{"formula": "Ba2AlNbO6", "sg": "Fm-3m", "case": "at 3 GPa", "xc": "PBEsol", "static permittivity": 24.0}
{"formula": "AlAg5", "sg": "P4/mmm, No. 123", "case": "under uniaxial strain of +1.5% in the [100] direction, other dimensions fixed", "xc": "PBEsol", "lowest optical phonon at the zone centre (negative if imaginary) [cm⁻¹]": 56.23}
{"formula": "CrB-type AlHf", "sg": "Cmcm, No. 63", "xc": "PBEsol", "remark": "without LO-TO splitting", "top optical phonon [cm-1]": 400}
{"formula": "Al4P2AsSb", "sg": "R3m, No. 160", "xc": "PBEsol", "shear modulus (Hill average) [GPa]": 38.64, "Young's modulus (Hill average) [GPa]": 98.34, "elastic constant C11 [GPa]": 130.4, "elastic constant C12 [GPa]": 45.48, "elastic constant C13 [GPa]": 38.49}
{"formula": "Sc4S", "sg": "R-3m", "xc": "HSEsol", "density of states within about 0.2 eV of the Fermi level [states/eV per atom]": 0.926}
{"formula": "TaV3N4", "sg": "Cmm2", "xc": "optPBE-vdW", "density of states within about 0.2 eV of the Fermi level [states/eV per atom]": 0.128}
{"formula": "OsFrF6", "sg": "R-3, No. 148", "xc": "r2SCAN+SOC", "largest spin moment on one atom [μB]": 2.214, "largest orbital moment on one atom, in size [μB]": 0.101}
{"formula": "α-V2O5", "sg": "Pmmn", "case": "+3% uniaxial strain along [010]", "xc": "r2SCAN", "energy relative to the unstrained cell [meV/atom]": 4.068, "uniaxial stress, positive in tension [GPa]": 3.485}
{"formula": "RbMg4PAs2", "sg": "P4/mmm", "xc": "r2SCAN", "theoretical band gap [eV]": 1.64}
{"formula": "Ga3AgSr", "sg": "Fmm2, No. 42", "xc": "PBEsol", "theoretical band gap [eV]": 0.00}
{"formula": "In2Fe2LaB", "sg": "P4/mmm, No. 123", "xc": "PBEsol+DMFT", "theoretical band gap [eV]": 0.00}
{"formula": "MnF3", "sg": "Pm-3m, No. 221", "xc": "r2SCAN+rVV10", "net moment [μB/atom]": 1.00}
{"formula": "SnPbSSe", "sg": "P2/m, No. 10", "case": "-1.6% (010) biaxial strain", "xc": "r2SCAN+rVV10+SOC", "volume [Å³/atom]": 25.8}
{"formula": "Al2GaInP4", "sg": "Amm2, No. 38", "xc": "PET-OMAD-S (machine-learned potential)", "elastic Debye temperature [K]": 392.4}
{"formula": "CdZnMg2Se4", "sg": "Cm, No. 8", "xc": "r2SCAN+D3(BJ)-ATM", "remark": "doubtful: it includes the strain energy of another functional's geometry", "energy of mixing from MgCdSe2 and MgZnSe2 in the Cm structure [meV/atom]": 6.410}
{"formula": "Al2B2SbAs3", "sg": "Cm", "xc": "r2SCAN+D4", "density of states within about 0.2 eV of the Fermi level [states/eV per atom]": 0.056}